Computed values

At the PBEsol level, Na₂BaSiO₄ in I4̄2m shows a piezoelectric coefficient e33 along the direction of its maximum of 0.24 C/m2, a piezoelectric charge coefficient d33 along the direction of its maximum of 7.4 pC/N, a maximum piezoelectric voltage constant g33 of 57.6 mV m/N, a maximum shear-mode piezoelectric charge coefficient of 43.7 pC/N, a hydrostatic piezoelectric strain constant of 0.0 pC/N and a maximum electromechanical coupling coefficient k_t² of 0.4 %.
According to LDA, K2W4O13 in P6 has a piezoelectric coefficient e33 along the direction of its maximum of 7.79 C/m2, a piezoelectric charge coefficient d33 along the direction of its maximum of 48.7 pC/N, a maximum piezoelectric voltage constant g33 of 66.1 mV m/N, a maximum shear-mode piezoelectric charge coefficient of 53.1 pC/N, a hydrostatic piezoelectric strain constant of 7.7 pC/N and a maximum electromechanical coupling coefficient k_t² of 45.6 %.
According to r²SCAN, NaAlS₂ in I4̄2d has a piezoelectric coefficient e33 along the direction of its maximum of 0.56 C/m2, a hydrostatic piezoelectric strain constant of 0.0 pC/N, a maximum electromechanical coupling coefficient k_t² of 6.8 %, a max. thickness-shear k² of 30.6 %, a largest transverse piezoelectric stress coefficient e31,f of a film clamped in plane of 1.22 C/m2 and a largest ratio of the squared effective piezoelectric coefficient e31,f to the absolute permittivity of 18.4 GPa.
At the PBEsol level, NaSrBr₃ in P6₃mc shows a piezoelectric coefficient e33 along the direction of its maximum of 0.18 C/m2, a hydrostatic piezoelectric strain constant of 11.1 pC/N, a maximum electromechanical coupling coefficient k_t² of 2.1 %, a minimum principal piezoelectric strain coefficient for a field along the polar axis of 0.8 pC/N, a max. thickness-shear k² of 0.2 % and a largest transverse piezoelectric stress coefficient e31,f of a film clamped in plane of 0.13 C/m2.
According to r²SCAN, Cs₂Mo₃O₉(TeO₃) in P6₃ has a piezoelectric coefficient e33 along the direction of its maximum of 0.83 C/m2, a piezoelectric charge coefficient d33 along the direction of its maximum of 23.4 pC/N, a maximum piezoelectric voltage constant g33 of 223.2 mV m/N, a maximum shear-mode piezoelectric charge coefficient of 37.1 pC/N, a hydrostatic piezoelectric strain constant of 13.9 pC/N and a maximum electromechanical coupling coefficient k_t² of 14.8 %.
At the r²SCAN level, MoO2F2 in Cc shows a piezoelectric coefficient e33 along the direction of its maximum of 0.95 C/m2, a piezoelectric charge coefficient d33 along the direction of its maximum of 24.3 pC/N, a maximum piezoelectric voltage constant g33 of 285.7 mV m/N, a maximum shear-mode piezoelectric charge coefficient of 40.8 pC/N, a hydrostatic piezoelectric strain constant of 18.9 pC/N and a maximum electromechanical coupling coefficient k_t² of 29.8 %.
According to r²SCAN, AgGaSiSe₄ in I4̄ has a piezoelectric coefficient e33 along the direction of its maximum of 0.18 C/m2, a piezoelectric charge coefficient d33 along the direction of its maximum of 3.8 pC/N, a maximum piezoelectric voltage constant g33 of 45.8 mV m/N, a maximum shear-mode piezoelectric charge coefficient of 7.6 pC/N, a hydrostatic piezoelectric strain constant of 0.0 pC/N and a maximum electromechanical coupling coefficient k_t² of 0.6 %.